First-principles data

Crystal & Symmetry & System & Theory & Remark & Result \\
\hline
trigonal Y3PTe2 & P-3m1 & - & AM05 & - & DOS near EF (about ±0.2 eV) 0.453 states/eV per atom \\
tetragonal Zr2Ga & I4/mcm & - & MACE-MPA-0 (machine-learned potential) & - & compression modulus 89 GPa \\
monoclinic Li8TeSe3O16 & P2 & neutral Li vacancy (site 3 of 5), 28-atom host supercell & mTASK & - & total spin magnetic moment of the cell 1 μ_B \\
Hf2S3Te & Pm & sheet, 2 layers & rev-vdW-DF2 & doubtful & E_vac − EF 5.05 eV \\
ZrGa2-type TiAl2 & - & Si incorporated on the Al sublattice (site 1 of 3), sublattice concentration 1/24 & DFT-r2SCAN & - & a 3.897 Å; lattice parameter b 12.08 Å; c-axis lattice parameter 3.980 Å; average bond length at the dopant site (12 nearest neighbors) 2.775 Å; ΔV_atom/V_atom -0.525 % \\
Sn4GeSi7 & P1 & Al substituting for Sn (site 2 of 4), 1 in 12 & DFT-HSE06 & - & ΔE_sub -0.14 eV \\
tetragonal Cs2AlH5 & P4/mmm & - & SevenNet-l3i5 (machine-learned potential) & - & E_form -0.21 eV atom⁻¹ \\
beta-Lu2Si2O7 & - & Sc incorporated on the Lu sublattice, 25% Sc doping & DFT-HSE06 & - & a 6.702 Å; lattice parameter b 8.773 Å; c-axis lattice parameter 4.715 Å; average bond length at the dopant site (6 nearest neighbors) 2.139 Å; ΔV_atom/V_atom -2.399 % \\